compound; symmetry; method; highest spin moment of any atom [μ_B]
NaVTiO4; #62; r2SCAN; 1.790